C-for-O substitution near the interface of a-SiO2 capping a-InGaZnO4 (model 2), 6.6 Å from interface 1 on the amorphous InGaZnO4 side
functional: DFT-HSE06
remark: one site in one model; one charge is only metastable; includes a wider rearrangement of the stack; an unsure charge correction; this method missed its lab check
thermodynamic transition level ε(+4/+3) relative to the valence band maximum of amorphous InGaZnO4: 4.26 eV

missing O atom with N added, near the boundary of amorphous Al2O3 on amorphous InGaZnO4, 0.2 Å from interface 1 on the amorphous InGaZnO4 side
functional: DFT-HSE06
remark: one site in one model; the glass itself may hold the carrier; includes a wider rearrangement of the stack; this method missed its lab check
thermodynamic transition level ε(+4/+2) relative to the valence band maximum of amorphous InGaZnO4: 1.83 eV
thermodynamic transition level ε(+2/0) relative to the valence band maximum of amorphous InGaZnO4: 2.34 eV
thermodynamic transition level ε(+2/-1) relative to the valence band maximum of amorphous InGaZnO4: 2.29 eV